Computed values

According to WC, a 2D form of ordered MoTe1.5Se0.5 (remark: doubtful) has an ionization energy of 4.93 eV.

According to r2SCAN+D3(BJ), a 2D form of Hf3PtSe8 (space group C2/m) (number of layers: 2) has an ionization energy of 5.64 eV.

According to HISS, a (100)-oriented InGaSSe surface (space group Pmn21) (film thickness 3.9 Å) has an ionization energy of 6.25 eV.

According to r2SCAN+rVV10, S substituting for O in a sheet of NiO2 (1 in 24) (remark: doubtful) has an ionization energy of 8.23 eV.

According to HISS, a (010)-oriented SrHOBr surface (space group C2/m) (film thickness 6.4 Å) has an ionization energy of 7.24 eV.

According to r2SCAN+D3(BJ), the (10-10) surface of AuRhO2 (space group P63/mmc) (5.3 Å film) has an ionization energy of 5.11 eV.

According to HSE06, a (100)-oriented Rb2GeClBr3 surface (space group Immm) (film thickness 5.2 Å) has an ionization energy of 5.35 eV.

According to r2SCAN, a 2D form of Pt3SeS5 (remark: doubtful) has an ionization energy of 6.34 eV.